DFT results

zinc-blende AlN co-doped with 8.33% Zn on the cation sublattice and 8.33% O on the anion sublattice, zero stress, one Al<sub>44</sub>Zn<sub>4</sub>N<sub>44</sub>O<sub>4</sub> special quasirandom structure (SQS) by r2SCAN+rVV10 (remark: not checked against measurements) => energy relative to the wurtzite phase 36.0 meV per formula unit
vacant O site near the interface of the Hf<sub>0.5</sub>Zr<sub>0.5</sub>O<sub>2</sub>/SiO<sub>2</sub> stack on the (001) face of Si, 2.3 Å into the amorphous SiO2 from interface 3, the second interface of SiO2 with Hf0.5Zr0.5O2, at a site bonded to 2 Si, Fermi level at the VBM of Si, against O2 molecules by r2SCAN (remark: one site in one model; not converged with the cell's size; not checked against measurements) => formation energy, charge state +1 7.04 eV
TS for inward diffusion of H at Si-terminated CoSi<sub>2</sub>(111), 2.0 H atoms per nm², between the lowest-energy surface and subsurface (depth ≤ 2.58 Å) sites by rev-vdW-DF2 => height of the hydrogen atom over the uppermost atoms of the pristine surface -0.92 Å, shortest d(H–Co) 1.61 Å, shortest d(H–Si) 1.68 Å, Bader charge on H -0.52 e
amorphous HfO<sub>2</sub> film surface with an areal OH density of 6.7/nm², bis(ethylcyclopentadienyl)ruthenium adsorbed on a full inhibitor layer of (dimethylamino)trimethylsilane (bound by SiMe3(NMe2) + H* → SiC3H9* + C2H7N; 2.5 per nm²), 1.19 nm² surface unit cell by ωB97M-V//r2SCAN+rVV10 (remark: not checked against measurements; one patch of a glass that a learned potential made) => energy of molecular adsorption, with negative values meaning bound -1.04 eV
the reaction SiCl2F* → SiCl2* + F* on Si-terminated hexagonal MoSi2(10-11) by RPBE//rev-vdW-DF2 (remark: not checked against measurements) => Δ<sub>r</sub>E for separately adsorbed species -0.27 eV
am-InGaZnO<sub>4</sub>, H atom (of a hydroxyl; nearest O at 0.974 and 2.32 Å; its O has Ga at 1.88 Å (which has 4 O), Zn at 2.09 Å (5 O), Zn at 2.25 Å (5 O)) at interstitial H (charge +1; as a hydroxyl; nearest metals Ga at 2.4 Å, Zn at 2.5 Å, Zn at 2.7 Å, Zn at 2.8 Å and Ga at 3.0 Å) by HSE06 on r2SCAN geometries (remark: such values missed their lab check, which had only other elements; a learned potential made the glass) => nuclear quadrupole coupling constant C_Q of ²H 0.273 MHz, asymmetry parameter η of the electric field gradient tensor 0.05
the gas-phase ion-pair formation e⁻ + NiMe2 → NiMe⁺ + CH3⁻ + e⁻ by ωB97M-V//ωB97X-D3(BJ) (remark: not checked against measurements; a ground state's spin is unsure) => thermochemical reaction threshold ΔE(0 K) 9.85 eV
reaction Ta(CF<sub>3</sub>)Cl<sub>4</sub>(g) → Ta(CF<sub>3</sub>)Cl<sub>3</sub>(g) + Cl(g) by PBE0-D3(BJ)//ωB97X-D3(BJ) (remark: not checked against measurements) => bond dissociation energy at 0 K 3.72 eV
SiH3Me adsorbed on bare Cu(111), molecular adsorbate, areal density 1.14 nm⁻² by RPBE (remark: the same calculation in r2SCAN+rVV10 missed its lab check) => adsorption energy (negative if bound) 0.29 eV
beta-Si3N4 (P63/m), Al on Si's site next to interstitial O, charge 0, spin 1/2, about C1 symmetry, nucleus: Al with 4 N at 1.80 to 1.99 Å and 1 O at 1.99 Å, part of the defect, 1.99 Å from the atom with the most spin by PBEsol on HSE06 geometries (remark: the isotropic part lacks core polarization) => isotropic component of the aluminum-27 hyperfine interaction -12.6 MHz, axial hyperfine coupling constant b of ²⁷Al with A∥ = a + 2b 0.61 MHz
amorphous Ga-Zn oxide (Ga:Zn = 1:1), Ga atom (bonded to 5 O; 2.95 Å from the defect) at an O vacancy holding one H (charge -1; as H on metal; the missing O was bonded to 2 Ga and 2 Zn; nearest metals Ga at 1.3 Å, Zn at 1.8 Å, Zn at 2.1 Å, Zn at 3.2 Å and Zn at 3.4 Å) by r2SCAN (remark: such values missed their lab check; a learned potential made the glass; metals trap two of the electrons, and in HSE06 such forms are almost never as stable as charge +1) => ⁷¹Ga quadrupolar coupling constant C_Q 21.0 MHz, asymmetry parameter η of the electric field gradient tensor 0.26
gaseous SiF3(dmae), name: (2-dimethylaminoethoxy)trifluorosilane by B2GP-PLYP-D3(BJ)//ωB97X-D3(BJ) (remark: not checked against measurements) => vertical IE 10.57 eV, AIE (cation rearranges) 8.00 eV
rutile TiO<sub>2</sub>–SnO<sub>2</sub> with (100) superlattice ordering, alternating 3 and 1 cation layers, zero stress, space group P2, axes of the ideal rutile cell by r2SCAN+rVV10 (remark: this method missed its lab check; functionals disagree on whether it's polar; the cell is polar, so this may be a frozen ferroelectric's response; undoped rutile TiO2 comes out much too soft) => soft-mode frequency ω<sub>s</sub> in the a direction 218 cm⁻¹, polar soft-mode frequency ω<sub>SM</sub> along b 180 cm⁻¹, frequency of the c-polarised soft phonon 59 cm⁻¹, relative contribution of the soft mode to the lattice dielectric constant along a 0.54, relative weight of the soft mode in the phonon part of the permittivity (E ∥ b) 0.12, ratio of the soft-mode dielectric strength to the ionic permittivity along c 0.92
Al(CH<sub>2</sub>CHCH<sub>2</sub>)(C<sub>2</sub>H<sub>5</sub>)<sub>2</sub> adsorbed on RhAl(110) exposing both Al and Rh atoms by detailed balance with unit sticking on r2SCAN+rVV10//rev-vdW-DF2 (remark: the same calculation in rev-vdW-DF2 missed its lab check on binding energies) => log10(k<sub>d</sub>/s⁻¹) for desorption at 200 °C -8.3, log10(k<sub>d</sub>/s⁻¹) for desorption at 300 °C -3.5, log10(k<sub>d</sub>/s⁻¹) for desorption at 400 °C -0.1
a-InGaZnO (In:Ga:Zn = 2:2:1), O atom (bonded to 2 In and 1 Ga at 1.87 to 2.16 Å), defect-free, melt-quenched sample 5 by r2SCAN (remark: such values missed their lab check; a learned potential made the glass) => nuclear quadrupole coupling constant C_Q of ¹⁷O 4.71 MHz, asymmetry parameter η of the electric field gradient tensor 0.29
excess hydrogen atom in a-MoN, averaged over cells, tunneling neglected by PBEsol + harmonic transition-state theory on rescaled r2SCAN geometries and vibrations (remark: not checked against measurements; an unconverged hop may be higher; for H in metallic glasses such barriers are mostly above the measured ones; a learned potential made the glass; may be off by several orders of magnitude) => decadic logarithm of the 25 °C diffusion constant in m²/s -27.5, decadic logarithm of the 100 °C diffusion constant in m²/s -23.3, decadic logarithm of the 400 °C diffusion constant in m²/s -15.7
isolated neutral Xe–Pt atom pair, collision treated classically, repulsive wall only, lowest state found, as a function of relative translational energy by scalar-relativistic r2SCAN (remark: not checked against measurements) => MTCS at 100 eV 5.76 Å², MTCS at 300 eV 3.86 Å², MTCS at 1000 eV 2.26 Å², MTCS at 3000 eV 1.27 Å²
bond scission of adsorbed SiCl<sub>4</sub> that gives SiCl<sub>3</sub>* and Cl* on rhodium (111) by optB88-vdW//rev-vdW-DF2 (remark: the same calculation in rev-vdW-DF2 missed its lab check; the saddle is mainly another motion than the bond's breaking) => energy barrier for the surface reaction from the adsorbed initial state 0.38 eV, E<sub>a</sub>,app (from the gas-phase reactant) -0.27 eV
cubic gallium arsenide (F-43m, #216), under uniaxial tension along [211], all other stress components relaxed by r2SCAN => ΔV/V<sub>0</sub> at 15% tensile strain 9.4 %, ΔV/V<sub>0</sub> at 17.5% tensile strain 11.3 %, ΔV/V<sub>0</sub> at 20% tensile strain 13.1 %, ΔV/V<sub>0</sub> at 22.5% tensile strain 15.9 %
addition MoO<sub>2</sub>F<sub>2</sub>(g) + HCHO(g) → Mo(HCOO)(OH)F<sub>2</sub>(g) by r2SCAN-D4//ωB97X-D3(BJ) (remark: not checked against measurements) => TS enthalpy at 298 K vs. separated reactants (triplet path, step 2 of 2) 232.9 kJ/mol
dissociative electron ionisation of an isolated SiClBr molecule into SiBr⁺, atomic chlorine and 2 outgoing electrons by r2SCAN-D4//ωB97X-D3(BJ) (remark: not checked against measurements) => thermochemical reaction threshold ΔE(0 K) 11.80 eV
gas-phase reaction Re(CO)5 → Re(CO)4 + CO by CCSD(T)//PBE0-D3(BJ) (remark: not checked against measurements; the program warned about an electronic state) => BDE at 298 K 208.7 kJ/mol
tetragonal tantalum trialuminide (I4/mmm, #139), V<sub>Ta</sub>, D0₂₂ phase by r2SCAN + defect scattering theory (remark: not checked against measurements; only the initial slope, as a whole at.% may add far less; spin-orbit coupling would change it) => Δρ<sub>0</sub>,avg/c in the dilute limit 82.9 μΩ cm per at.%, dilute-limit defect resistivity per at.% for current along a 91.0 μΩ cm per at.%, specific residual resistivity along the c axis (dilute limit) 66.7 μΩ cm per at.%
clean Ru(0001) surface, (tert-butyl)(dimethylamino)dimethylsilane adsorbed, surface cell area 1.01 nm², p = 10 Pa by transition-state theory on r2SCAN+rVV10 => log10(equilibrium coverage) of the molecularly adsorbed species at 250 °C, as a fraction of sites and with reactions neglected -2.7
a-InGaZnO (In:Ga:Zn = 5:1:6), O atom (bonded to 2 In and 2 Zn; 3.66 Å from the defect) at an O vacancy (charge 0; the missing O was bonded to 2 In and 2 Zn; nearest metals Zn at 2.1 Å, In at 2.3 Å, Zn at 2.3 Å, In at 2.5 Å and Zn at 2.9 Å) by r2SCAN (remark: not checked against measurements; a learned potential made the glass; it may ionize in a larger cell; with the core hole its sign may differ) => initial-state oxygen 1s core-electron binding energy minus its mean value in the film without defects 0.01 eV, change in the atom's initial-state O 1s binding energy on introducing the defect 0.14 eV
I atom transfer from adsorbed AlH(CH<sub>3</sub>)<sub>2</sub>I to the Al-terminated Al<sub>3</sub>Ti(110) surface, leaving AlH(CH<sub>3</sub>)<sub>2</sub>* by optB88-vdW//rev-vdW-DF2 (remark: this method puts whole depositions too far uphill; a bond is so stretched that an adsorbate may be little more than its pieces) => Δ<sub>r</sub>E for separately adsorbed species 0.03 eV
hexafluoroacetylacetone (enol) adsorbed on bare W(110), molecular adsorbate, areal density 0.88 nm⁻² by r2SCAN+rVV10 => shortest bond length between an C atom of the adsorbate and an W atom of the surface 2.18 Å, shortest bond length between an F atom of the adsorbate and an W atom of the surface 2.52 Å, shortest bond length between an O atom of the adsorbate and an W atom of the surface 2.00 Å, largest C-O bond length change upon adsorption 0.178 Å, largest C-C bond length change upon adsorption 0.115 Å, largest C-F bond length change upon adsorption 0.053 Å
diamond cubic silicon, H<sub>i</sub>–V<sub>Si</sub>, charge 0, spin 1/2, about Cs symmetry, nucleus: H with 1 Si at 1.49 Å, part of the defect, 2.85 Å from the atom with the most spin by HSE06 => A<sub>iso</sub>(¹H) 0.86 MHz, T(¹H) (A∥ = A<sub>iso</sub> + 2T) 3.99 MHz, Voronoi spin population of the atom 0.051 electrons, site-projected net spin of p character (PAW sphere) 0.001 electrons
amorphous Al<sub>2</sub>O<sub>3</sub> film surface with an areal OH density of 7.2/nm², reaction [C8H17S]* + MoCl5 → Cl* + [C8H17S]MoCl4 at a full inhibitor layer of 1-octanethiol (bound by OctSH + OH* → C8H17S* + H2O; 4.5 per nm²), 1.11 nm² surface unit cell by optB88-vdW//r2SCAN+rVV10 (remark: not checked against measurements; from a constrained structure, not a true saddle; one patch of a glass that a learned potential made; the slab has a lower form; the top may be a constrained point on the way into the layer) => E<sub>TS</sub> relative to the separated reactants 0.06 eV
Mo(110), with half a layer of O in threefold hollows (2×1), etch step *Mo + *OH + HF(g) → *Mo-F + H2O(g) (HF turning OH into H2O; once the site has reacted with 1 HF), surface unit cell of 1.12 nm² by r2SCAN+rVV10 (remark: not checked against measurements; a better way to the gas may need less) => energy of the desorbed gaseous product relative to its adsorbed state 0.85 eV
the aqueous cleavage of the Si-H bond of Si(SiH3)3-H (a cluster model of silicon) by NH2O⁻, 3 further explicit waters, etchant at 1 mol/L, associative path by r2SCAN-D4/SMD//B3LYP-D4 (remark: this method missed its lab check) => ΔG‡(25 °C, largest rise from reactants or any earlier minimum) 70.1 kJ/mol, log10 of the per-bond transition state theory rate in s⁻¹ at 25 °C in 1 M etchant 0.5
a-InGaZnO (In:Ga:Zn = 1:3:6) with one O atom replaced by F, mean over sites, E<sub>F</sub> = E<sub>CBM</sub>, vs. ½F<sub>2</sub> and ½O<sub>2</sub> by r2SCAN (remark: a learned potential made the glass; not checked against measurements; some of its traps are shallow in r2SCAN, and may ionise in a larger cell) => formation energy of the defect in the -1 charge state 0.65 eV